We ran RPBE on Ni_Al-V_Al pair in NiAl3 (Pnma) (remark: the same calculation in r2SCAN missed its lab check on diffusion in compounds; its lowest form is Ni vacancy plus 2 × Ni on Al's site; a lower path may exist; the path runs obliquely to this direction) and found that its migration barrier along b is 1.02 eV, its E_f + E_m for diffusion along [010], stoichiometric crystal at 300 °C is 3.14 eV, its b-direction migration barrier E_m (reference: lowest metastable intermediate on the path) is 0.90 eV and its saddle-point energy relative to the unreconstructed defect, along b is 0.87 eV.

We ran optB86b-vdW on r2SCAN geometries on Ta migration by the interstitial mechanism in Pd2Si (P-62m) (remark: not checked against measurements) and found that its activation energy for migration in the [001] direction is 2.42 eV, its upper bound on the 3D migration barrier is 3.39 eV and its transition-state solution energy of Ta, highest saddle, vs. elemental bulk Ta is 3.83 eV.

We ran RPBE on diffusion of W-site Au via W vacancies in bcc W (path: the lowest for long-range travel) and found that its diffusion energy barrier is 1.80 eV.

When diffusion of the Co vacancy along the coincidence interface of B20 CoSi(001) with Ti(0001) (6:15 interface supercell, azimuthal rotation 0°, misfit strain of 3.4% and -0.5% taken up by Ti) is calculated with r²SCAN (remark: this method missed its lab check; an idealized interface; metastable, as the host can rebuild around the defect; the host has moments that may be an artifact; not relaxed in its magnetic state; r2SCAN probably overstates its magnetism; the interface was relaxed in a higher electronic state), the migration barrier E_m, [100] direction is 2.57 eV and the migration barrier E_m, [010] direction is 3.01 eV.

We ran r²SCAN on Ag_i diffusion in TiSi (Pnma) (setting with b shortest and a longest) (remark: not checked against measurements) and found that its activation energy for migration in the [010] direction is 1.66 eV, its E_m (3D) is 2.06 eV, its transition-state solution energy of Ag, highest saddle, vs. elemental bulk Ag is 6.98 eV, its energy of the true interstitial relative to the lowest-energy configuration, in which it occupies a host site is 0.13 eV and its migration barrier for purely interstitial diffusion, without occupying a host lattice site is 1.54 eV.

We ran RPBE on r2SCAN geometries on Ir diffusion via vacancies in HfC (Fm-3m) (substitutional on the Hf site, paired with V_Hf) (remark: not checked against measurements; activation energies built on it missed their lab check) and found that its E_m (3D) is 5.25 eV and its highest saddle-point energy for solute jumps, relative to the most stable solute–vacancy pair is 4.38 eV.

When Zn migration by the vacancy mechanism in Mo3Al (Pm-3n) (on Mo's site, paired with a vacancy of Mo) is calculated with PBEsol on r2SCAN geometries (remark: not checked against measurements; an upper bound; activation energies built on it missed their lab check), the E_m (3D) is 3.43 eV and the highest saddle-point energy for solute jumps, relative to the most stable solute–vacancy pair is 1.81 eV.

We ran optB86b-vdW on r2SCAN geometries on Mg migration by the vacancy mechanism in NbC (Fm-3m) (on Nb's site, paired with a vacancy of Nb) (remark: not checked against measurements; activation energies built on it missed their lab check) and found that its E_m (3D) is 5.08 eV and its highest saddle-point energy for solute jumps, relative to the most stable solute–vacancy pair is 2.79 eV.

When migration of the complex of substitutional Cl and a vacancy on Rh sites along the Σ3 (112) symmetric tilt grain boundary about [1-10] in CsCl-structured RhAl is calculated with RPBE (remark: not checked against measurements; a path might leave an antisite behind), the migration barrier E_m, [11-1] direction is 4.12 eV, the migration barrier along the easiest direction, referenced to bulk is 0.54 eV and the migration barrier in the easiest direction minus the bulk's, plus the segregation energy is -0.96 eV.

When Ca migration by the vacancy mechanism in Ti2CN (I41/amd) (an ordered alloy, on Ti's site, paired with a vacancy of Ti) is calculated with r²SCAN (remark: not checked against measurements; activation energies built on it missed their lab check), the E_m (3D) is 4.40 eV and the highest saddle-point energy for solute jumps, relative to the most stable solute–vacancy pair is 3.59 eV.

When Ru_i diffusion in cubic BAs (F-43m) (path: the lowest for long-range travel, charge 0) is calculated with r²SCAN (remark: not checked against measurements), the diffusion energy barrier is 2.07 eV, the migration volume ΔV_m = ∂E_m/∂P is 6.0 Å^3, the rate of change of the diffusion barrier with equibiaxial tensile strain in the (001) plane, lowest value over orientations is -116 meV/%, the dE_m/dε for in-plane biaxial strain, (001) plane (ε > 0 in tension, max. over orientations) is -17 meV/%, the min. dE_m/dε over orientations (uniaxial stress ∥ [110], tensile ε > 0) is -110 meV/% and the upper limit over orientations of the slope of hopping barrier versus tensile strain, uniaxial loading along [110] is 13 meV/%.

When diffusion of the Al self-interstitial in bulk NiAl is calculated with RPBE (remark: the same calculation in r2SCAN missed its lab check; the defect's lowest form includes an antisite, and might come apart), the energy barrier for migration is 0.29 eV.

When Cd diffusion via vacancies in Ta (Im-3m) (substitutional on the Ta site, paired with V_Ta) is calculated with r²SCAN (remark: not checked against measurements), the E_m (3D) is 0.98 eV, the highest saddle-point energy for solute jumps, relative to the most stable solute–vacancy pair is 0.91 eV and the solute–vacancy binding energy (positive = attractive) is 0.28 eV.

When Rh migration by the interstitial mechanism in TiC (Fm-3m) is calculated with r²SCAN (remark: not checked against measurements), the E_m (3D) is 1.75 eV, the transition-state solution energy of Rh, highest saddle, vs. elemental bulk Rh is 8.64 eV, the energy of the true interstitial relative to the lowest-energy configuration, in which it occupies a host site is 1.58 eV and the migration barrier for purely interstitial diffusion, without occupying a host lattice site is 0.55 eV.

We ran HSE on Li_i diffusion in zircon (ZrSiO4) (path: the lowest for long-range travel along one line, charge +1) (remark: not checked against measurements) and found that its diffusion energy barrier is 0.08 eV, its migration volume ΔV_m = ∂E_m/∂P is -0.4 Å^3, its slope of migration energy vs. tensile biaxial strain in the (001) plane is 2 meV/%, its min. dE_m/dε over orientations (uniaxial stress ∥ [100], tensile ε > 0) is -16 meV/% and its upper limit over orientations of the slope of hopping barrier versus tensile strain, uniaxial loading along [100] is 19 meV/%.

When Ru diffusion via vacancies in TaB2 (P6/mmm) (substitutional on the Ta site, paired with V_Ta) is calculated with PBEsol on r2SCAN geometries (remark: not checked against measurements; activation energies built on it missed their lab check), the barrier to migration parallel to the (001) plane is 5.02 eV, the upper bound on the 3D migration barrier is 8.04 eV and the highest saddle-point energy for solute jumps, relative to the most stable solute–vacancy pair is 2.74 eV.

We ran PBEsol on r2SCAN geometries on Os migration by the vacancy mechanism in VN (P-6m2) (on N's site, paired with a vacancy of N) (remark: not checked against measurements; activation energies built on it missed their lab check) and found that its barrier to migration parallel to the (001) plane is 3.84 eV, its upper bound on the 3D migration barrier is 4.02 eV and its highest saddle-point energy for solute jumps, relative to the most stable solute–vacancy pair is 3.84 eV.

When Rh_i diffusion in TaC (Fm-3m) is calculated with optB86b-vdW on r2SCAN geometries (remark: not checked against measurements), the E_m (3D) is 1.63 eV and the transition-state solution energy of Rh, highest saddle, vs. elemental bulk Rh is 9.86 eV.

We ran RPBE on r2SCAN geometries on Rh diffusion via vacancies in TaN (P-6m2) (substitutional on the Ta site, paired with V_Ta) (remark: not checked against measurements; activation energies built on it missed their lab check) and found that its barrier to migration parallel to the (001) plane is 3.44 eV, its upper bound on the 3D migration barrier is 4.09 eV and its highest saddle-point energy for solute jumps, relative to the most stable solute–vacancy pair is 2.88 eV.

We ran r²SCAN on Ti diffusion via vacancies in Hf (P6_3/mmc) (substitutional on the Hf site, paired with V_Hf) (remark: not checked against measurements) and found that its E_m (3D) is 0.92 eV, its highest saddle-point energy for solute jumps, relative to the most stable solute–vacancy pair is 0.92 eV and its solute–vacancy binding energy (positive = attractive) is 0.01 eV.

We ran RPBE on diffusion of the interstitial C along the coincidence interface of RuAl(110) with Ti(0001) (10:18 interface supercell, azimuthal rotation 5.3°, misfit strain of -2.2% and -4.2% taken up by Ti) (remark: the same calculation in r2SCAN missed its lab check; an idealized interface; the defect probably lies lower away from the interface) and found that its migration barrier E_m, [001] direction is 1.30 eV, its migration barrier E_m, [1-10] direction is 1.30 eV, its migration barrier along the easiest direction, referenced to bulk is -0.25 eV and its migration barrier in the easiest direction minus the bulk's, plus the segregation energy is -1.76 eV.

We ran r²SCAN on Hf diffusion via vacancies in MoN (Pnma) (substituting for Mo, with an Mo vacancy partner, cell setting b < c < a) (remark: not checked against measurements; the perfect host can distort, which makes this less sure; a structure wasn't relaxed in its final electronic state; activation energies built on it missed their lab check) and found that its activation energy for migration in the [010] direction is 3.13 eV, its upper bound on E_m for in-plane migration in (100) is 3.18 eV, its upper bound on the 3D migration barrier is 3.37 eV and its highest saddle-point energy for solute jumps, relative to the most stable solute–vacancy pair is 3.08 eV.

We ran r²SCAN on La diffusion via vacancies in Al2Cu (I4/mcm) (substitutional on the Al site, paired with V_Al) (remark: not checked against measurements; an upper bound; activation energies built on it missed their lab check) and found that its barrier to migration parallel to the (110) plane is 2.31 eV, its upper bound on the 3D migration barrier is 2.39 eV and its highest saddle-point energy for solute jumps, relative to the most stable solute–vacancy pair is 1.80 eV.

We ran GGA-PBEsol on diffusion of Sn-site Zr via Sn vacancies in cassiterite (SnO2) (path: the lowest for long-range travel, charge -4) (remark: not checked against measurements) and found that its diffusion energy barrier is 3.20 eV, its migration volume ΔV_m = ∂E_m/∂P is -2.8 Å^3, its slope of migration energy vs. tensile biaxial strain in the (001) plane is 10 meV/%, its min. dE_m/dε over orientations (uniaxial stress ∥ [100], tensile ε > 0) is -78 meV/% and its upper limit over orientations of the slope of hopping barrier versus tensile strain, uniaxial loading along [100] is 82 meV/%.